Calculated properties

DFT-r2SCAN run on monoclinic HfO2 (space group P21/c), Pb on Hf's site, net spin 1 μB at charge -1 and 0 μB at charge -2 (remark: one charge is never the lowest (negative U); such barriers missed their lab check, and real ones can be far lower) finished: Eb,n (classical, CC diagram, q = -1 before capture) = 0.43 eV, Marcus-theory energy barrier to electron capture, initial charge -1 = 0.44 eV
DFT-r2SCAN run on tetragonal (P42/nmc) phase of ZrO2 doped with Ba on 3.12% of cation sites, with 1.56% of the O sites vacant for charge compensation, clamped to the polar phase's (001) plane at -2% biaxial strain, in its own lowest orientation, one quasi-random Zr31BaO63 cell (remark: not checked against measurements) finished: min(apc, bpc, cpc) = 4.973 Å, median of the three pseudocubic lattice parameters = 5.202 Å, long-axis lattice parameter of the pseudocubic cell = 5.268 Å
ωB97M-V/SMD//B3LYP-D4 run on first intermediate in the aqueous cleavage of the Si-O bond of SiF3-OGe(OH)3 (a cluster model of SiGe's oxide) by H3PO4, 3 further explicit waters, etchant at 1 mol/L, associative path; at this point: adduct finished: Wiberg bond index of the Si–O bond to the leaving group = 0.70, partial charge on the central Si from IAO population analysis = 2.02 e, IAO atomic charge on the departing O atom = -0.98 e
DFT-r2SCAN run on a-In-Zn-O (cation ratio In:Zn = 5:1), O atom (bonded to 3 In; 3.41 Å from the defect) at an O vacancy holding one H (charge +1; as H on metal; the missing O was bonded to 3 In; nearest metals In at 2.1 Å, In at 2.3 Å, In at 2.5 Å, In at 3.1 Å and In at 3.2 Å) (remark: such values missed their lab check; a learned potential made the glass) finished: ¹⁷O quadrupolar coupling constant C_Q = 3.57 MHz, electric field gradient asymmetry parameter = 0.85
PBE0-D3(BJ)//ωB97X-D3(BJ) run on gas-phase ion-pair formation e⁻ + InMe2(NEt2) → InMe(NEt2)⁺ + CH3⁻ + e⁻ (remark: not checked against measurements) finished: thermochemical threshold Eth(0 K) = 8.34 eV
rev-vdW-DF2 run on β-Si3N4(0001) functionalized with NH2 at 6.0/nm² and NH at 6.0/nm², band of the Si-N stretch of NH bonded to Hf and Si (mixed with the motion of the slab's own bonds; one mode per cell) at the reacting site after the step N-H* + Hf(MeCp)2Me(OMe) → N-Hf(MeCp)2(OMe)* + CH4, 1.5 nm² cell (remark: such values missed their lab check in r2SCAN+rVV10; the product may have lower forms) finished: harmonic vibrational frequency = 849 cm-1
r²SCAN+rVV10 run on bare W(110), reaction [CH2O]* + Hf(MeCp)2Me(OMe) → Me* + [CH2O]Hf(MeCp)2(OMe)* (Hf(MeCp)2Me(OMe) = methoxo(methyl)bis(methylcyclopentadienyl)hafnium) at a full inhibitor layer of trimethoxy(propyl)silane (bound by Si(nPr)(OMe)3 → SiC5H13O2* + CH2O* + ½ H2; 2.0 per nm²), 1.48 nm² cell (remark: not checked against measurements) finished: reaction energy with the products still adsorbed, referenced to the separated reactants = -0.14 eV
RPBE//rev-vdW-DF2 run on SiH3SiH2_ads on ruthenium (10-15) (remark: the same calculation in rev-vdW-DF2 missed its lab check; an adsorbate has partly split; some starts fell apart, so it may be short-lived) finished: formation energy (reference species: SiH4(g), H2(g)) = -2.91 eV
DFT (LDA) run on Sr-substituted polar orthorhombic HfO2 with Sr on 3.12% of cation sites and 1.56% of the O sites vacant to compensate it, clamped to the polar phase's (001) plane at +3% biaxial strain, in its own lowest orientation, one quasi-random Hf31SrO63 cell (remark: not checked against measurements) finished: min(apc, bpc, cpc) = 4.887 Å, median of the three pseudocubic lattice parameters = 5.132 Å, long-axis lattice parameter of the pseudocubic cell = 5.349 Å
optB88-vdW//rev-vdW-DF2 run on CH3C(CH)NC(CH3)O_ads on copper (111) (remark: the same calculation in rev-vdW-DF2 missed its lab check) finished: formation energy referenced to gas-phase CH4, NH3, H2O and H2 = 5.37 eV
r²SCAN+rVV10 run on hydrogenated amorphous silicon carbonitride (SiCN:H) with 39% H (modelled as Si36N22C28H54), reaction Si-C + NH3 → Si-NH2 + H-C of one molecule with one Si-C bond, at one 1.96 Å bond picked for a low transition state, with the attacked Si bonded to 1 N and 3 C, and the leaving C to 1 H and 3 Si at angles of 102°, 111° and 121° to the bond, before the molecule comes (remark: the glass is a bond-switching model) finished: Bader charge on Si at the site of attack = 2.80 e, QTAIM charge of the leaving C atom = -2.02 e
r²SCAN with semicore states run on amorphous In-Ga-Zn oxide (In:Ga:Zn = 10:1:1), In atom (bonded to 5 O at 2.08 to 2.20 Å), defect-free, quenched sample 3 (remark: such values missed their lab check, which had only other elements; a learned potential made the glass) finished: ¹¹⁵In quadrupolar coupling constant C_Q = 315 MHz
transition-state theory on ωB97M-V//r²SCAN+rVV10 with a CCSD(T) cluster correction run on amorphous SiO2 with 4.1 OH per nm², etch step (*O)2SiF(OH) + HF(g) → (*O)2SiF2 + H2O(g) (HF replacing OH), at a site where one Si atom starts bonded to F at 1.59, O at 1.59, O at 1.61, O at 1.63 Å, 1.45 nm² cell (remark: r2SCAN+rVV10 missed its lab check on barriers; one patch of a glass that a learned potential made; one site of one small amorphous model; the reference surface relaxed to a lower form; the surface is metastable, as it has a lower form) finished: log10 of the rate of passing over the activation barrier in s⁻¹ per available site, gas reactant at 1 Torr, 25 °C = -8.3, log10 of the rate of passing over the activation barrier in s⁻¹ per available site, gas reactant at 1 Torr, 250 °C = -3.8, log10 of the rate of passing over the activation barrier in s⁻¹ per available site, gas reactant at 1 Torr, 600 °C = -1.3, base-10 logarithm of the forward rate constant in s⁻¹ at 25 °C, with the adsorbed state as the initial state = -5.4, base-10 logarithm of the forward rate constant in s⁻¹ at 250 °C, with the adsorbed state as the initial state = 2.0, base-10 logarithm of the forward rate constant in s⁻¹ at 600 °C, with the adsorbed state as the initial state = 5.9
rev-vdW-DF2 run on O2 on unpassivated CoSi2(111), Si-Co-Si trilayer-terminated, coverage 0.91 per nm², intact (remark: not checked against measurements; at best metastable, as a reacted form is lower in r2SCAN+rVV10; a bond of the surface opens) finished: ΔE_ads (negative means binding) = -2.07 eV
r²SCAN+rVV10 run on layered hexagonal AlN, held flat, clamped to the wurtzite phase's (0001) plane at +1% biaxial strain (remark: not checked against measurements) finished: relative energy with respect to the wurtzite film = 356.3 meV per formula unit
DFT-PBEsol run on interstitial C at the Σ3 (112)[1-10] symmetric tilt grain boundary in L12 Al3Sc, 0.61 solute atoms per nm² (remark: not checked against measurements) finished: segregation energy relative to the equivalent site in bulk Al3Sc (negative if bound), most stable site = -0.71 eV
harmonic transition-state theory on r²SCAN+rVV10//rev-vdW-DF2 run on the reaction SiHCl3* → SiCl3* + H* on Si-terminated tetragonal MoSi2(112) precovered with 12.1 O per nm², 1.24 nm² cell (remark: the same calculation in rev-vdW-DF2 missed its lab check on clean surfaces' barriers; the surface itself rearranges; the layer rearranges into a lower form than its reference; the layer has a lower arrangement that the search missed; may include a further rebuilding of the surface; only an estimate, as no saddle converged) finished: lg(k_rev/s⁻¹) at 300 °C, site-normalised, unit coverages = -0.1
PBEsol + dilute-defect thermodynamics run on orthorhombic ZrSi2 (zirconium disilicide) (space group Cmcm), 0.2 at.% excess Si (remark: the same calculation in r2SCAN missed its lab check on diffusion in compounds; a lower path may exist) finished: Q_eff ∥ b (300 °C, Si antisite-vacancy pair, formation + migration) = 5.34 eV, Q_eff ∥ b (300 °C, Zr antisite-vacancy pair, formation + migration) = 9.13 eV, effective Arrhenius activation energy at 300 °C for interstitial diffusion of Zr along [010], defect formation included = 11.44 eV
r²SCAN-D4//ωB97X-D3(BJ) run on formation of Co(SiH2Cl)Cl(CO)3 from Co(CO)3 and SiH2Cl2 by gas-phase oxidative addition (remark: the same calculation in ωB97M-V missed its lab check on activation energies) finished: enthalpy of activation at 298 K (doublet pathway, from separated reactants) = -13.4 kJ/mol
LAK + defect scattering theory run on orthorhombic NiSi (nickel monosilicide) (space group Pnma), rhodium on the silicon site (Rh_Si) (remark: not checked against measurements) finished: direction-averaged residual resistivity per atomic percent in the dilute limit = 24.5 μΩ cm per at.%
rev-vdW-DF2 run on bare Cu2O(111), ordered monolayer of the thiol C4H10S (R-SH → RS* + H*, R = butyl, H* on a surface anion), 4.84 molecules per nm², 3 per cell (remark: this kind of calculation missed its lab check; such changes were mostly too negative; a non-stoichiometric surface may be more stable; the molecules pull a cation off the surface, and may etch it) finished: change in work function after coating, taken as the vacuum-level step with band bending neglected = -1.07 eV
DFT-r2SCAN run on Ta2N (space group P-31m), Si on N's site, the lowest of the inequivalent sites finished: q_Bader(Si) = -1.26 e, Si magnetic moment = 0.0 μB, defect relaxation volume = 13.9 Å3, nearest Si–Ta separation = 2.36 Å
DFT-PBEsol run on a (111) superlattice of perovskite SrTiO3 and LaScO3, 2 and 2 cation planes in turn, stress-free, space group P1, pseudocubic axes a ≤ b ≤ c (remark: not checked against measurements; the cell is polar, so this may be a frozen ferroelectric's response; omits the quantum motion that keeps real SrTiO3 non-polar) finished: ionic dipole moment per unit volume from formal charges = 6.0 μC cm⁻²
HSE06 on r²SCAN geometries run on InGaZnO4 (amorphous), O atom (bonded to 2 In, 1 Ga and 1 Zn; 3.57 Å from the defect) at an O vacancy (charge 0; the missing O was bonded to 1 In, 1 Ga and 1 Zn; nearest metals Zn at 1.7 Å, Ga at 1.7 Å, In at 2.5 Å, Ga at 2.6 Å and In at 2.9 Å) (remark: such values missed their lab check; a learned potential made the glass; includes a lasting rearrangement of the glass) finished: ¹⁷O quadrupolar coupling constant C_Q = 1.53 MHz
LAK + Landauer transport run on the hcp Ru(0001) / 4 atomic planes of fcc Rh(111) / hcp Ru(0001) junction, listed from the bottom up, strained by up to 0.4%, close-packed rows parallel (remark: the same calculation in r2SCAN missed its lab check on sharp joins of pure metals; an idealized interface) finished: areal resistance = 0.294 fΩ m², mean electron reflectance = 32.9 %, ballistic Landauer conductance per unit area = 1.121 ×10¹⁵ S/m²
DFT-PBEsol run on orthorhombic LuNi (space group Pnma), r2SCAN structure, axes b < c < a finished: resistivity–mean free path product for transport along a, constant-λ approximation = 12.7 ×10⁻¹⁶ Ω m², ρλ along the b axis at constant λ = 10.2 ×10⁻¹⁶ Ω m², (ρ₀λ)_c, constant mean free path = 23.3 ×10⁻¹⁶ Ω m², resistivity scaling figure of merit ρλ (constant-λ approximation, from orientation-averaged σ) = 13.7 ×10⁻¹⁶ Ω m²
PBEsol on HSE06 geometries run on monoclinic gallium(III) oxide, magnesium on the gallium site (Mg_Ga), charge +1, spin 1, on the Ga site with 6 O at a mean 2.00 Å, about C1 symmetry, nucleus: Ga with 4 O at 1.81 to 1.92 Å, 1.92 Å from the atom with the most spin (remark: the isotropic part lacks core polarization) finished: Fermi contact term for ⁶⁹Ga = -33.6 MHz, Ga-69 dipolar hyperfine constant A_dip (A∥ = A_iso + 2A_dip) = 0.80 MHz
harmonic transition-state theory on rev-vdW-DF2 run on CHNH(a) → CNH(a) + H(a) on the (110) face of CsCl-prototype RuSi terminated by both Ru and Si (remark: this method missed its lab check on barriers) finished: lg(k_fwd/s⁻¹) at 200 °C = 5.2, lg(k_fwd/s⁻¹) at 300 °C = 6.6, lg(k_fwd/s⁻¹) at 400 °C = 7.5, lg(k_rev/s⁻¹) at 300 °C, site-normalised, unit coverages = 4.8
transition-state theory on HSE06-D3(BJ)//r²SCAN+rVV10 run on amorphous-phase AlF3, ligand transfer F* + SiCl2(CH3)2 → Cl* + SiFCl(CH3)2, which hands Cl to a top Al atom (originally bonded to 5 F), 1.39 nm² cell (remark: r2SCAN+rVV10 missed its lab check on barriers; a higher saddle may lie on the way; one site of one small amorphous model; the barrier may be largely the molecule's release from another site) finished: log10 of the rate of passing over the activation barrier in s⁻¹ per available site, gas reactant at 1 Torr, 250 °C = -3.7, log10 of the rate of passing over the activation barrier in s⁻¹ per available site, gas reactant at 1 Torr, 350 °C = -3.1, base-10 logarithm of the forward rate constant in s⁻¹ at 150 °C, with the adsorbed state as the initial state = -5.0, base-10 logarithm of the forward rate constant in s⁻¹ at 250 °C, with the adsorbed state as the initial state = -1.8, base-10 logarithm of the forward rate constant in s⁻¹ at 350 °C, with the adsorbed state as the initial state = 0.4
DFT-HSE06 run on 3C-SiC (space group F-43m), Ar migration by the interstitial mechanism, path: the lowest for long-range travel, charge 0 (remark: not checked against measurements) finished: lowest eigenvalue of the saddle-point elastic dipole tensor relative to the orientation-averaged ground state (positive for lattice expansion) = -12.4 eV, intermediate principal value of the saddle-point elastic dipole tensor relative to the orientation-averaged ground state (positive = expansive) = 2.3 eV, maximum eigenvalue of the elastic dipole difference P_saddle − ⟨Pgs⟩, with ⟨ ⟩ the average over orientations (positive = expansive) = 23.3 eV
rev-vdW-DF2 run on an adatom of F on free-standing monolayer GaS (remark: the same atoms are lower as another defect; not checked against measurements) finished: defect formation energy in the neutral charge state, with the chemical potential set by F2 gas = -1.42 eV
rev-vdW-DF2 on r²SCAN+rVV10 geometries run on amorphous phase of MgSiO3, reaction Si-O + NH3 → Si-NH2 + H-O of one molecule with one Si-O bond, at one 1.56 Å bond picked for a low transition state and for a low product, with the attacked Si bonded to 4 O, and the leaving O to 1 Si and 1 Mg at an angle of 135° to the bond (remark: barely checked against measurements; a learned potential made the glass; other bonds change too; probably about 0.2 eV too low, to judge by coupled cluster on molecules; the search is unsure in glasses with a metal; includes the molecule's move from another atom, where it may react more easily; the attacked bond doesn't fully break; a higher saddle may lie on the way) finished: activation barrier ΔE‡ referenced to the molecule's most stable precursor state at the bond = 1.54 eV